{"compound": "alpha-germanium selenide", "space_group": "Pnma", "system": "nanosheet, 3 layers", "method": "rev-vdW-DF2", "cleavage energy E_cl [J/m^2]": 0.5}
{"compound": "ordered In0.5Ga0.5S0.5Se0.5", "space_group": "R3m", "system": "nanosheet, 2 layers", "method": "SevenNet-0+D3(BJ) (machine-learned potential)", "cleavage energy E_cl [J/m^2]": 0.3}
{"compound": "ordered MoS0.25Se1.75", "space_group": "Cm", "system": "nanosheet, 1 layer", "method": "r2SCAN+D3(BJ)", "cleavage energy E_cl [J/m^2]": 0.4}
{"compound": "W3S3TeSe2", "space_group": "Cm", "system": "nanosheet, 2 layers", "method": "PET-OMAD-S+D3(BJ) (machine-learned potential)", "cleavage energy E_cl [J/m^2]": 1.0}
{"compound": "2H-tantalum disulfide", "system": "nanosheet, 3 layers", "method": "DFT (LDA)", "cleavage energy E_cl [J/m^2]": 0.3}
{"compound": "GeSb2SeTe3", "space_group": "R3m", "system": "nanosheet, 1 layer", "method": "DFT (LDA)", "cleavage energy E_cl [J/m^2]": 0.3}
{"compound": "1T-titanium diselenide", "system": "nanosheet, 3 layers", "method": "PBE+D3(BJ)", "cleavage energy E_cl [J/m^2]": 0.6}
{"compound": "BiSb3Te6", "space_group": "Cm", "system": "sheet, 1 layer", "method": "PBE+D3(BJ)", "cleavage energy E_cl [J/m^2]": 0.5}